Relaxed structures from a DFT study of the aqueous equilibrium [VO(H2O)5]²⁺ + C4H4O6²⁻ ⇌ [VO(C4H4O6)(H2O)3] + 2 H2O; ligand, in any protonation state: L-tartrate

They can include metastable forms and fragments. Learned potentials proposed many of the starting structures.

A dissolved species (4 C, 10 H, 10 O and 1 V atoms, doublet), relaxed in B3LYP-D4 in a continuum of water:
25
pbc="F F F"
V -1.425 -0.685 0.759
O -1.255 1.246 1.114
C -0.803 1.992 0.152
O -0.693 3.214 0.216
C -0.409 1.204 -1.109
O -0.671 -0.166 -0.913
C 1.074 1.43 -1.442
O 1.842 1.106 -0.283
C 1.549 0.541 -2.608
O 1.102 -0.703 -2.611
O 2.338 0.942 -3.446
H -1.005 1.603 -1.95
H 1.231 2.479 -1.729
O -2.982 -0.924 0.49
O -0.902 -2.698 0.392
O 0.828 -0.856 1.332
O -1.518 -1.018 2.843
H 2.769 1.365 -0.407
H 0.372 -0.777 -1.903
H -0.021 -2.918 0.742
H -1.511 -3.381 0.72
H 1.332 -0.196 0.802
H 1.043 -0.672 2.259
H -1.107 -1.832 3.178
H -1.181 -0.298 3.402

A dissolved species (4 C, 8 H, 9 O and 1 V atoms, doublet), relaxed in B3LYP-D4 in a continuum of water:
22
pbc="F F F"
V -1.667 -0.976 -0.577
O -0.321 -0.805 -1.997
C 0.927 -0.803 -1.624
O 1.879 -0.775 -2.398
C 1.097 -0.847 -0.097
O -0.162 -0.821 0.515
C 1.956 0.335 0.377
O 1.341 1.558 0.006
C 2.116 0.261 1.899
O 1.593 1.277 2.573
O 2.674 -0.659 2.463
H 1.643 -1.778 0.145
H 2.96 0.24 -0.063
O -2.214 -2.475 -0.644
O -2.828 0.217 -1.775
O -2.68 -0.139 1.016
H 2.015 2.168 -0.329
H -2.147 0.267 1.72
H -2.465 0.56 -2.609
H -3.441 0.885 -1.425
H -3.475 0.407 0.903
H 1.201 1.902 1.922

A dissolved species with 12 outer waters (4 C, 34 H, 22 O and 1 V atoms, doublet), relaxed in B3LYP-D4 in a continuum of water:
61
pbc="F F F"
V -1.944 -0.701 0.155
O -1.447 1.203 0.614
C -1.189 1.968 -0.388
O -0.994 3.189 -0.295
C -1.135 1.256 -1.745
O -1.488 -0.087 -1.593
C 0.277 1.403 -2.355
O 1.275 0.781 -1.572
C 0.313 0.796 -3.758
O 1.267 -0.103 -3.954
O -0.462 1.109 -4.641
H -1.837 1.786 -2.414
H 0.494 2.476 -2.481
O -3.54 -0.632 0.252
O -1.759 -2.648 -0.473
O 0.429 -0.974 0.315
O -1.641 -1.314 2.145
H 1.738 1.455 -0.986
H 1.774 -0.182 -3.114
H -1.523 -3.275 0.261
H -1.121 -2.813 -1.224
H 0.8 -0.41 -0.405
H 0.68 -0.539 1.165
H -1.502 -2.294 2.199
H -0.828 -0.916 2.558
O -0.143 5.016 -2.148
H -0.618 5.84 -1.963
H -0.542 4.346 -1.542
O 0.677 -0.2 2.873
H 0.576 0.734 3.161
H 1.418 -0.652 3.336
O 2.448 2.479 0.037
H 2.438 3.389 -0.36
H 1.896 2.543 0.832
O 2.647 -1.969 3.59
H 2.473 -2.52 4.368
H 2.343 -2.508 2.822
O 2.418 4.901 -1.183
H 2.583 5.665 -0.61
H 1.498 5.029 -1.529
O -1.043 -3.918 1.769
H -1.304 -4.783 2.165
H -0.061 -3.894 1.707
O -0.404 2.278 3.082
H -0.006 3.113 2.755
H -0.876 1.934 2.295
O 0.341 4.597 1.687
H -0.138 4.139 0.96
H 1.236 4.735 1.342
O 1.596 -3.245 1.341
H 2.165 -3.753 0.744
H 1.26 -2.481 0.812
O -2.157 -1.526 -3.755
H -1.977 -0.926 -2.982
H -1.924 -1 -4.534
O -0.2 -3.054 -2.605
H 0.593 -2.497 -2.566
H -0.824 -2.559 -3.192
O -1.88 -6.289 2.864
H -1.563 -7.073 2.388
H -1.581 -6.423 3.777

A dissolved species with 12 outer waters (4 C, 32 H, 21 O and 1 V atoms, doublet), relaxed in B3LYP-D4 in a continuum of water:
58
pbc="F F F"
V -0.84 -2.049 -0.992
O 0.495 -1.702 -2.416
C 1.71 -1.485 -2.042
O 2.64 -1.243 -2.822
C 1.904 -1.515 -0.523
O 0.709 -1.902 0.087
C 2.341 -0.119 -0.031
O 1.346 0.861 -0.21
C 2.706 -0.165 1.453
O 2.277 0.868 2.166
O 3.358 -1.058 1.959
H 2.725 -2.22 -0.302
H 3.269 0.16 -0.56
O -1.341 -3.553 -1.206
O -1.942 -0.716 -1.948
O -1.896 -1.496 0.71
H 1.43 1.359 -1.085
H -1.469 -1.954 1.496
H -1.666 -0.326 -2.825
H -2.852 -0.351 -1.691
H -1.708 -0.523 0.869
H 1.766 1.462 1.572
O -4.688 -1.477 0.736
H -3.713 -1.574 0.825
H -4.988 -1.148 1.597
O -0.323 -2.665 2.494
H -0.083 -2.103 3.271
H 0.334 -2.449 1.795
O -1.265 2.909 -2.797
H -1.827 2.795 -1.998
H -1.408 2.1 -3.333
O -1.232 0.479 -4.215
H -1.721 0.242 -5.017
H -0.272 0.42 -4.449
O -4.241 0.314 -1.316
H -3.903 1.164 -0.952
H -4.525 -0.224 -0.539
O 1.481 0.49 -4.602
H 1.969 -0.237 -4.149
H 1.937 0.649 -5.442
O 3.087 -1.14 4.795
H 3.268 -1.213 3.835
H 3.257 -0.189 4.976
O -2.816 2.528 -0.504
H -3.134 3.311 -0.03
H -2.191 2.068 0.11
O -1.108 1.015 0.981
H -0.221 0.933 0.548
H -0.93 1.285 1.895
O 0.342 -1.149 4.688
H 1.331 -1.139 4.759
H 0.094 -0.221 4.561
O 3.408 1.653 4.764
H 2.769 2.152 5.294
H 3.001 1.588 3.88
O 1.389 2.252 -2.417
H 0.451 2.56 -2.487
H 1.508 1.688 -3.214
